Simulation summary

Calculations on Ca₂ScPaS₆ in P2₁/c with r2SCAN meta-GGA yield an electrons per atom (filled shells, Sc 3d) of 1.6, an electrons per atom (filled shells, Pa 6d) of 2.8, an electrons per atom (filled shells, Pa 5f) of 1.7, a band centre from the valence band top (filled shells, Pa 5f) of -1.00 eV, an electrons per atom (filled shells, S 3p) of 4.8 and a band centre from the valence band top (filled shells, S 3p) of -1.53 eV.
With r2SCAN+rVV10 shifted to the HSE06 gap, we obtain for MgGa₂TeSe₆ in C2/c a calculated onset above band gap of 0.13 eV, an onset of direct absorption at 10 per μm of 1.90 eV, a direct absorption at 589 nm of 12 per μm and an efficiency of an ideal solar cell 0.5 μm thick by direct absorption of 27.4 %.
With r2SCAN meta-GGA, we obtain for Sc₅Ru₄Cd in P4/mmm a states at the Fermi level of 0.57 per eV per atom.
With r2SCAN meta-GGA, we obtain for rhombohedral PuGa₃ a nearest neighbours (Ga–Ga) of 2.68 Å and a nearest neighbours (Pu–Ga) of 2.99 Å.
With r2SCAN+rVV10, we obtain for SrIn2I4 in C2/m an electrons per atom (filled shells, In 5s) of 1.8, a band centre from the valence band top (filled shells, In 5s) of -3.01 eV, an electrons per atom (filled shells, In 5p) of 1.1, an electrons per atom (filled shells, I 5p) of 5.4 and a band centre from the valence band top (filled shells, I 5p) of -2.17 eV.
With r2SCAN meta-GGA, we obtain for Ba3Bi2(PO4)4 in C2/c a mean Bader charge (Ba) of 1.71 e, a mean Bader charge (Bi) of 2.05 e, a mean Bader charge (P) of 3.85 e and a mean Bader charge (O) of -1.54 e.
Calculations on Sc₃Ni₂ in P3̄m1 with r2SCAN meta-GGA yield a unscreened plasma energy of free electrons of 3.71 eV, a least unscreened plasma energy over polarisations of 3.56 eV, a lowest plasmon of 12.61 eV, a sunlight absorbed by an opaque piece of 47 %, a daylight through a 10 nm film of 36 % and a width of hyperbolic range of 0.00 eV.
With HSE06 hybrid DFT, we obtain for Sr₂Ag₂F₇ in C2/m a sizes of the largest moments within atomic spheres (Ag) of 0.30 μB and a sizes of the largest moments within atomic spheres (F) of 0.20 μB.